First-principles data

- HfVO3 (space group Pnma): r²SCAN+U (remark: the magnetic order is undecided) magnetic moment 0.6 Bohr magnetons per atom
- In2Sn2S5 (space group Cmc21): r²SCAN+rVV10 magnetic moment 0.0 Bohr magnetons per atom
- Ba4CuN3 (space group P2/m): r2SCAN magnetic moment 0.0 Bohr magnetons per atom
- TaCO4 (space group Immm): r²SCAN+rVV10 magnetic moment 0.0 Bohr magnetons per atom